Formula; Space group; System; Method; Remark; Result
RbAgSe; I4/mmm, #139; -; SevenNet-0+D3(BJ) (machine-learned potential); without LO-TO splitting; highest optical phonon frequency at Γ 259 1/cm
SrAl2ZrO6; R32; at 8 GPa; DFT (PBE); -; conduction-band effective mass 1.43 m₀
InCu3O2; Cmme, #67; -; r2SCAN+D4; -; volume per atom 14.9 Å3/atom
Pb3HfZr2O9; Cmmm, #65; -; DFT (PBE); doubtful: it includes the strain energy of another functional's geometry; E_form -2.51 eV per atom
PdPt3Ge2Si2; Pm, #6; on the lattice of PdNi3Ge2Si2; revPBE; -; N(E) within ~0.2 eV of EF 0.255 states/eV per atom
NaTiNBr; R3m, #160; -1% biaxial strain in the (11-20) plane; DFT (PBE); -; magnetization M 0.24 μB per atom
Hf2Zr3O10; R-3m, #166; +3% biaxial strain in the (11-20) plane; WC; -; calculated Eg 2.94 eV
Sc5Al2N7; C2/m, #12; -; WC; doubtful: it includes the strain energy of another functional's geometry; E_form -1.81 eV per atom
MnPd; R-3m, #166; -; DFT (PBE); not the ground state; "ρ_calc 8.809 g/cm³; average distance from each atom to its closest neighbor 2.699 angstrom; length of lattice vector a 2.871 angstrom; cell parameter along the c axis 12.78 angstrom; average of the 12 shortest interatomic distances from the Mn site 2.785 angstrom"
SnGe3Se4; -; sheet, -1.6% biaxial strain in its plane; rSCAN; doubtful: it relaxed to a cell whose proportions differ from the given one's by over 8%; VBM depth below vacuum 4.72 eV
CdMnTe2; Cm, #8; -; vdW-DF2; -; volume per atom 36.5 Å3/atom
Ta2WGe6; C222, #21; -; DFT (LDA); -; N(E) within ~0.2 eV of EF 0.312 states/eV per atom